DFT results

1. *CH3CH2OH → *CH3CHOH + *H on Mo(110) predosed with iodine to 5.3 atoms nm⁻², 1.12 nm² cell: rev-vdW-DF2 (remark: not checked against measurements; the layer rearranges into a higher form than its reference, and a lower one may exist) reaction energy with each species adsorbed separately 0.36 eV
2. reaction dmap* → CH3N(CH3)CH2C(CH3)O* + H* on Al/Cu-terminated θ-CuAl2(101), dmap: 1-dimethylamino-2-propoxide: rev-vdW-DF2 (remark: not checked against measurements) reaction energy with each species adsorbed separately 0.70 eV
3. Si3H8* + F* → SiH3SiH2SiH2* + HF* on the Si-terminated (021) surface of ZrSi2, indexed with axes c < a < b: rev-vdW-DF2 (remark: not checked against measurements; an adsorbed state has a lower form, perhaps behind a barrier; a pose with a barely broken bond is lower) reaction energy with each species adsorbed separately 0.18 eV
4. silicon (100)-(2×1) with a single iodine on each dimer atom, etch step (*Si)2(*SiI)SiI → the surface without it + SiI2(g) (SiI2 leaving, with its neighbour's I), 1.18 nm² cell: r²SCAN+rVV10 (remark: this method missed its lab check on desorption; a ligand bridges two atoms, which the equation doesn't show; for the first to leave a perfect terrace; includes the strain of a crowded layer) energy change of reaction through to fully separated products 5.13 eV
5. breakdown of RuH(PF3)3 already adsorbed on Al/Ru-terminated RuAl(110) into RuH(PF3)2* and PF3*: rev-vdW-DF2 (remark: this method puts whole depositions too far uphill) reaction energy with each species adsorbed separately -0.53 eV
6. the reaction BH3* → BH2* + H* on Ir(111) precovered with 2.5 Me-amd per nm², 1.61 nm² cell, Me-amd: N,N'-dimethylacetamidinate: rev-vdW-DF2 (remark: not checked against measurements) reaction energy with each species adsorbed separately 0.03 eV
7. reaction Al(hfac)Cl* → AlCl* + hfac* on Al/Cu-terminated η2-CuAl(001) (axes b < c < a), hfac: hexafluoroacetylacetonate: rev-vdW-DF2 (remark: this method puts whole depositions too far uphill) reaction energy with each species adsorbed separately 1.02 eV
8. β-Si3N4(0001) with 6.0 NH2 and 6.0 NH per nm², etch step (*N)2TiF2 + HF(g) + H2O(g) → (*N)TiF3 + *NH + H2O(g) (HF breaking the Ti-N back bond, with H2O as the proton's relay; once the site has reacted with 1 HF; Ti in place of the reacting Si atom; the site also has a dative bond to *NH2), 1.50 nm² cell: RPBE//r²SCAN+rVV10 (remark: not checked against measurements) reaction energy ΔE = E(separated products) − E(separated reactants) -0.17 eV, E(adsorbed products) − E(separated reactants) -0.37 eV
9. MgF2(110), ligand transfer F* + Ga(CH3)3 → CH3* + GaF(CH3)2, which hands CH3 to a top Mg atom (originally bonded to 5 F), 1.58 nm² cell: rev-vdW-DF2//r²SCAN+rVV10 (remark: not checked against measurements; the ligand ends on another atom) reaction energy ΔE = E(separated products) − E(separated reactants) 1.60 eV
10. reaction CH3OH* → CH3* + OH* on Ru(0001) precovered with 1.9 (MeCp) per nm², 1.59 nm² cell: r²SCAN+rVV10//rev-vdW-DF2 (remark: not checked against measurements) reaction energy with each species adsorbed separately -1.12 eV
11. H elimination from cyclo[C(CH3)CH2CH2CHCH]* giving MeCpH* + H* on Rh(100), MeCpH: 1-methylcyclopentadiene: optB88-vdW//rev-vdW-DF2 (remark: not checked against measurements) reaction energy with each species adsorbed separately -0.39 eV
12. a-SiO2 with a surface fluorine concentration of 4.1 at./nm², etch step (*O)SiF3 + *Si-F → *O-*Si + SiF4(g) (SiF4 leaving, with a neighbour's F; once the site has reacted with 2 HF), at the Si that starts bonded to F at 1.56, F at 1.57, F at 1.57 and O at 1.60 Å, whose 1.60 Å bond breaks, 1.45 nm² cell: HSE06-D3(BJ)//r²SCAN+rVV10 with a ωB97M-V cluster correction (remark: r2SCAN+rVV10 missed its lab check on desorption; one patch of a glass that a learned potential made; one site of one small amorphous model; the surface is metastable, as it has a lower form) rxn energy (to sep. products) 2.61 eV, desorption energy of the gas-phase product 0.48 eV
13. surface decomposition of CH3Cl* to CH3* + Cl* on the Al termination of NiAl(100): rev-vdW-DF2 (remark: not checked against measurements) reaction energy with each species adsorbed separately -2.64 eV
14. decomposition of surface-bound CH3NC(CH3)O to surface-bound CH3CNCH3 and oxygen adatom on Cu(111): r²SCAN+rVV10//rev-vdW-DF2 (remark: not checked against measurements) reaction energy with each species adsorbed separately 1.11 eV
15. surface decomposition of CH4* to CH3* + H* on the Al termination of Ni2Al3(10-11): rev-vdW-DF2 (remark: not checked against measurements) reaction energy with each species adsorbed separately -0.47 eV
16. amorphous SrTiO3 network, reaction Ti-O + NH3 → Ti-NH2 + H-O of one molecule with one Ti-O bond, at one 1.98 Å bond picked for a low transition state and for a low product, with the attacked Ti bonded to 5 O, and the leaving O to 3 Ti and 1 Sr at angles of 96°, 107° and 156° to the bond: r²SCAN+rVV10 (remark: this method missed its lab check on reaction energies; a learned potential made the glass; other bonds change too; the search is unsure in glasses with a metal; the attacked bond doesn't fully break) reaction energy ΔE referenced to the isolated molecule and the bare glass, negative if favorable -0.09 eV